First-principles data

gas-phase dissociative electron attachment e⁻ + SiCpMe → SiCp + CH3⁻
functional: PBE0-D3(BJ)//ωB97X-D3(BJ)
remark: not checked against measurements
thermochemical threshold energy at 0 K: 2.92 eV

gas-phase ion-pair formation e⁻ + Ir(C5Me5)(cod) → Ir(cod)⁺ + C5Me5⁻ + e⁻, cod: 1,5-cyclooctadiene
functional: B2GP-PLYP-D3(BJ)//ωB97X-D3(BJ)
remark: not checked against measurements
thermochemical threshold energy at 0 K: 9.93 eV

gas-phase dissociative ionization e⁻ + Zr(OEt) → Zr⁺ + OEt + 2 e⁻
functional: B2GP-PLYP-D3(BJ)//ωB97X-D3(BJ)
remark: not checked against measurements; spin-contaminated; an atom's spin-orbit lowering may be too small; a structure keeps a stray imaginary mode
thermochemical threshold energy at 0 K: 11.35 eV

dissociative (e,2e) ionization of gas-phase Mo(CO)₆ to CO⁺ and neutral Mo(CO)₅
functional: ωB97M-V//ωB97X-D3(BJ)
remark: not checked against measurements
thermochemical threshold energy at 0 K: 15.78 eV